Compound  Symmetry  Functional  C44 [GPa]  νH  Longitudinal wave speed cL in a polycrystal [km s⁻¹]  Transverse elastic wave velocity in the polycrystal [km s⁻¹]  θD from elastic constants [K]
Ni2AgSn2  P3m1  SevenNet-l3i5 (machine-learned potential)  27.01  0.371  3.927  1.776  230.1